Computed values

With r2SCAN+U, we obtain for cubic Cs₂Co₂O₅ [No. 215] a volume of 22.2 Å³ per atom. Calculations on cubic OsAlSi [No. 198] (without spin polarization) with DFT-PBE yield a formation energy of 0.19 eV per atom. Calculations on tetragonal ordered MgTe₀.₅S₀.₅ [No. 122] with DFT-r2SCAN yield an electronic permittivity by r2SCAN of 4.52. Calculations on monoclinic NaF₂(BF₄) [No. 12] with DFT-r2SCAN yield a density of 2.30 g/cm³ and a cohesive energy of 3.94 eV/atom.